DFT results

freestanding (011)-oriented monoclinic Hf₀.₅Zr₀.₅O₂ (P21/c) thin film with a thickness of 8 cation layers, alternating Hf and Zr planes, 4 H₂O adsorbed per 38 Å² cell on each surface by r2SCAN+rVV10 (remark: not checked against measurements; some molecules are loosely bound and turn easily; sensitive to the arrangement of H) → magnitude of the difference between its faces' vacuum levels 0.05 eV, change in ionisation energy from the bare film (from the bulk band edge, mean of both faces) -1.03 eV
a free-standing (001) film of 6 cation layers cut from non-polar orthorhombic (Pbcn) HfO2, indexed on a 4.9 × 5.7 × 5.2 Å cell, with 1 H2O taken up on each face per 28 Å² cell by HSE06 on r2SCAN+rVV10 geometries (remark: not checked against measurements; sensitive to the arrangement of H) → magnitude of the difference between its faces' vacuum levels 0.01 eV, change in ionisation energy from the bare film (from the bulk band edge, mean of both faces) -0.89 eV
a free-standing (111) film of 5 cation layers cut from monoclinic (P21/c) ZrO2, with 4 H2O taken up on each face per 49 Å² cell by r2SCAN+rVV10 (remark: not checked against measurements; sensitive to the arrangement of H) → magnitude of the difference between its faces' vacuum levels 0.00 eV, change in ionisation energy from the bare film (from the bulk band edge, mean of both faces) -0.80 eV